Formula, Symmetry, Case, Functional, Remark, Result
Pd2Ag5, C2/c, "(001) surface, 11.0 Å film", r2SCAN, doubtful, average DOS within approximately ±0.2 eV of the Fermi level 0.287 states/eV per atom
Gd2Pd4SiGe3, Amm2, -, SevenNet-0 (machine-learned potential), -, compression modulus 112 GPa
B2 TiRu, Pm-3m, "Al substituting for Ru, 1 in 16", r2SCAN, -, average DOS within approximately ±0.4 eV of the Fermi level 0.307 states/eV per atom
trigonal Al3 Ga2 In1 P6, "P3m1, trigonal", "neutral Va_In, 48-atom cell, from the pure elements", PBEsol+D3(BJ), doubtful: it includes the strain energy of another functional's geometry, formation energy 3.78 eV
monoclinic Cu4 In3 O8 Sc1, "P2/m, monoclinic", "neutral Va_Cu (site 2 of 2), 32-atom cell", r2SCAN, -, calculated width of the largest electronic gap close to E_F 1.172 eV; calculated energy of the lowest unoccupied state relative to the highest occupied state 0.000 eV
monoclinic Cs1 K1 O1, "C2/m, monoclinic", "neutral K_Cs, 36-atom cell", LDA, -, calculated width of the largest electronic gap close to E_F 0.469 eV; calculated energy of the lowest unoccupied state relative to the highest occupied state 0.469 eV
hexagonal Al2 Rh1, "P-62m, hexagonal", "Pd_Rh (site 1 of 2), 16.7% Pd", PBEsol+DMFT, -, max. long-lived d moment (PM state) 0.049 μB; maximum equal-time d-shell moment 1.123 μB
trigonal P2 Pt2 Sr1 Y1, "P-3m1, trigonal", "S_P, 1 in 8", BEEF-vdW, -, average DOS within approximately ±0.4 eV of the Fermi level 0.278 states/eV per atom
orthorhombic Ir1 P1 Ti1, "Pnma, orthorhombic", -, N12, -, average DOS within approximately ±0.4 eV of the Fermi level 0.428 states/eV per atom
rhombohedral Ga1 La3 Y1 Zn3, "R3m, rhombohedral", -, PBEsol, -, E_form -0.36 eV atom⁻¹
orthorhombic Cu2 Hf1 Rb2 Te4, "C222, orthorhombic", -, SCAN, doubtful: it includes the strain energy of another functional's geometry, E_form -0.82 eV atom⁻¹
tetragonal Ir1 Mg1 Pt1 Ti1(100), "I-4m2, tetragonal", 6.2 Å film, PBEsol, -, surface energy γ 2.14 J/m^2
cubic Ag1 Au1 Sn1(110), "F-43m, cubic", 13.6 Å film, r2SCAN, -, surface energy γ 0.74 J/m^2
monoclinic Al6 Co5 Ni1(100), "P2/m, monoclinic", 18.0 Å film, optB88-vdW, -, electron work function 4.76 eV
tetragonal Cd1 Se4 Y2, "I4₁/amd, tetragonal", "Sb_Se, 1 in 16", PBEsol, -, lattice parameter a 8.211 Å; c-axis length 11.76 Å; average distance from the dopant site to its 4 nearest neighbors 2.957 Å; atomic volume change ΔΩ/Ω_0 1.208 %
rhombohedral Li1 Nb1 O6 Sc2, "R3, rhombohedral", -, PBEsol, -, calculated width of the largest electronic gap close to E_F 3.810 eV; calculated energy of the lowest unoccupied state relative to the highest occupied state 3.810 eV